DFT-r2SCAN run on ordered Zr0.25Ti0.75Ni2 (space group No. 71) finished: mean distance from Zr to its 10 nearest neighbours = 2.617 Å